Calculations on orthorhombic CsTlNiF6 (cesium thallium nickel fluoride) (#74) with r2SCAN+U yield a bulk modulus B0 of 41 GPa.